We ran HSE06 on Ba2(OH)4·3H2O [Pm] and found that its calculated energy band gap is 6.18 eV.

We ran r2SCAN on TlAgS [Pnma] and found that its calculated energy band gap is 0.66 eV.

When ordered NaCuSe0.5S0.5 [P-6m2] is calculated with DD-r2SCANH with spin-orbit coupling, the calculated energy band gap is 1.33 eV.

We ran HSE06 on Ba2SrTeO6 [I4/m] and found that its calculated energy band gap is 5.28 eV.

We ran HSE06 on AgBS2 [I-42d] and found that its calculated energy band gap is 3.01 eV.

When MgNi2O4 [I41/amd] is calculated with r2SCAN+U, the calculated energy band gap is 0.24 eV.

We ran r2SCAN+U on cadmium chromium oxide (Cd2CrO4) [Fd-3m] and found that its calculated energy band gap is 0.56 eV.

When thallium tin telluride (Tl2SnTe5) [I4/mcm] is calculated with HSE06, the calculated energy band gap is 0.30 eV. When Tl2SnTe5 (phase not stated) is measured, the band gap is 0.25 eV (Seebeck curve shape).

We ran HSE06 on ordered SeI0.5BrCl0.5 [R3] and found that its calculated energy band gap is 2.55 eV.

We ran r2SCAN+rVV10 on NaAs4O6Br [C2/m] and found that its calculated energy band gap is 3.62 eV.

When AgGaSi2P4 [I-4] is calculated with DD-r2SCANH with spin-orbit coupling, the calculated energy band gap is 1.85 eV.

We ran HSE06+D3 on B3SeS4 [Pm] and found that its calculated energy band gap is 2.18 eV.

We ran PBE on LiNbO3-type FeScO3 and found that its calculated energy band gap is 1.08 eV.

When CsSiF5 [Imm2] is calculated with HSE06, the calculated energy band gap is 8.48 eV.

When sodium lanthanum sulfide (NaLaS4) [P4/nbm] is calculated with HSE06, the calculated energy band gap is 2.20 eV.

We ran HSE06 on barium hydride (BaH2) [Pnma] and found that its calculated energy band gap is 3.79 eV.